Formula & Space group & Method & Electron-phonon resistivity at 300 K [μΩ·cm] \\
\hline
AgTi4SnC2 & P-6m2, No. 187 & r2SCAN meta-GGA & 39 \\
IrB3 & P-6m2, No. 187 & GGA-PBEsol & 15 \\